Calculated properties

We ran LAK ΔSCF on r2SCAN geometries on a Zn atom (neighbours O at 1.99, 2.08, 2.14 and 2.21 Å; H at 1.72 Å; nearest metal In at 3.05 Å; 1.72 Å from the defect) at an O vacancy holding one H (charge -1; as H on metal; the missing O was bonded to 2 Ga and 1 Zn; nearest metals Ga at 1.9 Å, Zn at 2.1 Å, Ga at 2.7 Å, Ga at 3.1 Å and Zn at 3.4 Å) in am-InGaZnO4 (remark: not checked against measurements; a learned potential made the glass; it may ionize in a larger cell; metals trap two of the electrons, and in HSE06 such forms are almost never as stable as charge +1; without the cell's charged background, about 0.2 eV higher per unit of positive charge) and found that its core-level Zn 2p binding-energy shift (relative to its element's mean in the defect-free film) is 0.12 eV.
When the point defect Sb_Au in Au is calculated with RPBE (remark: the same calculation in PBEsol missed its lab check), the isotropic principal value of the elastic dipole (positive if it expands the crystal) is 5.6 eV.
We ran r²SCAN on a Zn atom (bonded to 4 O; 3.73 Å from the defect) at interstitial H (charge -1; as a hydroxyl; nearest metals Ga at 2.3 Å, Zn at 2.3 Å, Zn at 2.4 Å, Zn at 2.6 Å and Zn at 2.7 Å) in amorphous Ga-Zn oxide (Ga:Zn = 1:2) (remark: such values missed their lab check; a learned potential made the glass; metals trap two of the electrons, and in HSE06 such forms are almost never as stable as charge +1; includes a lasting rearrangement of the glass) and found that its quadrupole coupling C_Q of ⁶⁷Zn is -17.8 MHz and its field-gradient asymmetry η is 0.88.
We ran HSE06 on the point defect W_Ge in α-quartz GeO2 and found that its emission width at 300 K (hole capture at charge +1) is 0.83 eV.
When Ru (hcp) bicrystal with a (40-43) symmetric tilt boundary, rotation axis [1-210] is calculated with r²SCAN (remark: not checked against measurements), the work of separation is 4.83 J/m².
We ran PBEsol on HSE06 geometries on the Au_Si-Al_Si complex in Si (charge +1, spin 1/2, about Cs symmetry, nucleus: Si with 4 Si at 2.33 to 2.36 Å, 6.17 Å from the atom with the most spin, mean of 2 alike) (remark: the isotropic part lacks core polarization) and found that its isotropic ²⁹Si hyperfine coupling a is -6.57 MHz and its axial ²⁹Si hyperfine coupling b (A∥ = a + 2b) is -3.40 MHz.
When acid hydrolysis of the In–Sb bond in the InSb cluster model In(OH)2(H2O)-SbH2 by aqueous H3O⁺ (explicit solvation by 3 extra waters, 1 molar etchant, hydrolytic mechanism) is calculated with ωB97M-V/SMD//B3LYP-D4 (remark: this method missed its lab check; includes the metal's uptake of water; the metal may hold too few waters), the Gibbs energy of the reactant complex relative to the separated reactants (25 °C) is -34.6 kJ/mol, the Gibbs energy of the first transition state relative to the separated reactants (3 H transfers, 25 °C) is 90.1 kJ/mol, the Gibbs energy of the intermediate relative to the separated reactants (with the bond whole and no new group other than water on the metal, 25 °C) is 39.2 kJ/mol, the Gibbs energy of the second transition state relative to the separated reactants (In-Sb breaks, 25 °C) is 59.1 kJ/mol and the Gibbs energy of the product complex relative to the separated reactants (25 °C) is 31.3 kJ/mol.
When gaseous W(CF3)Cl4 (name: tetrachloro(trifluoromethyl)tungsten) is calculated with ωB97M-V//ωB97X-D3(BJ) (remark: not checked against measurements), the adiabatic ionization energy is 8.64 eV.
We ran RPBE on LiRhAl2 (space group No. 225) (remark: not checked against measurements) and found that its squared Drude plasma energy is 49.3 eV².
When an O atom (bonded to 2 Ga and 1 Zn; 2.87 Å from the defect) at interstitial H (charge -1; as H on metal; nearest metals Zn at 1.6 Å, Zn at 1.8 Å, Zn at 1.9 Å, Zn at 3.3 Å and Zn at 3.4 Å) in a-GaZnO (Ga:Zn = 1:5) is calculated with r²SCAN (remark: not checked against measurements; a learned potential made the glass; usually not the lowest form at this charge; without the cell's charged background, about 0.2 eV higher per unit of positive charge; with the core hole its sign may differ), the initial-state O 1s binding-energy shift (relative to its element's mean in the defect-free film) is 0.17 eV and the initial-state O 1s binding-energy shift (relative to the same atom without the defect) is -0.05 eV.
When CaRh3B2 (space group P6/mmm) (r2SCAN structure) is calculated with HSE06, the product ρλ of resistivity and mean free path (constant mean free path, along a) is 30.9 ×10⁻¹⁶ Ω m², the product ρλ of resistivity and mean free path (constant mean free path, along c) is 17.8 ×10⁻¹⁶ Ω m² and the product ρλ of resistivity and mean free path (constant mean free path, from the conductivity's mean over directions) is 24.8 ×10⁻¹⁶ Ω m².
When Ge on Ti's site in TiSi (space group Pnma) is calculated with RPBE (remark: not checked against measurements), the formation energy relative to that of Ge's most stable site (extreme Ti-rich limit, where a native defect costs no energy) is 6.10 eV, the formation energy relative to that of Ge's most stable site (extreme Si-rich limit, where a native defect costs no energy) is 0.00 eV and the formation energy relative to that of Ge's most stable site (chemical potentials midway between their two extremes) is 2.90 eV.
When threefold-coordinated Si atom bonded to two Si and one O, close to the interface of HfO2/SiO2 on Si(001) (0.5 Å into the Si from interface 4, the lower (001) face of Si against SiO2, total charge 0, reaction: among the atoms of Si-H + HF, a step that breaks Si-H, O-H and Hf-F and forms Si-F, Hf-H and H-H) is calculated with r2SCAN + harmonic transition-state theory (remark: one path at one site in one model; a more direct path may be much lower; only H's modes are counted; no tunnelling; not checked against measurements), the kinetic isotope effect on the reverse rate, hydrogen over deuterium (at 125 °C) is 2.0 and the kinetic isotope effect on the reverse rate, hydrogen over deuterium (at 400 °C) is 1.9.
When Ag in place of one Rh atom 2.2 Å below the stepped Rh(211) surface is calculated with r2SCAN+rVV10 on rescaled rev-vdW-DF2 geometries (remark: the same calculation in rev-vdW-DF2 missed its lab check on pure metals; the slab may have a lower magnetic state), the substitution energy (Ag taken from solid Ag, Rh returned to solid Rh) is 0.97 eV and the segregation energy (from the like site 4.5 Å deep, negative if this site is favored) is -0.21 eV.
When the initial uptake of (2,4-dimethylpentadienyl)(ethylcyclopentadienyl)ruthenium after the inhibitor butanal (100 Pa; a full layer wherever it stays) on bare TiN(100) vs. a-SiO2, σ(OH) = 4.1 nm⁻² (at 10 Pa precursor) is calculated with transition-state theory on rev-vdW-DF2//r2SCAN+rVV10 (no better than guessing on published processes) (remark: this method missed its lab check on sticking probabilities; first steps on ideal surfaces, not a film's selectivity; one patch of a glass that a learned potential made; the slab has a lower form; this approach missed its lab check on selectivity; uptake on SiO2 is rough; uptake on TiN(100) may be too low), the log10 of the uptake rate on TiN(100) over that on SiO2 (250 °C) is -55.3 and the log10 of the uptake rate on TiN(100) over that on SiO2 (350 °C) is -47.5.
We ran harmonic transition-state theory on RPBE//rev-vdW-DF2 on the surface reaction ZnF(ads) + H(ads) → Zn(ads) + HF(ads) on Mo(110) (remark: probably too high; only an estimate, as no saddle converged) and found that its log10 of the forward rate constant in s⁻¹ (200 °C, per site at unit coverages) is 0.6, its log10 of the forward rate constant in s⁻¹ (300 °C, per site at unit coverages) is 3.1, its log10 of the forward rate constant in s⁻¹ (400 °C, per site at unit coverages) is 4.9 and its log10 of the backward rate constant in s⁻¹ (300 °C, per site at unit coverages) is 13.1.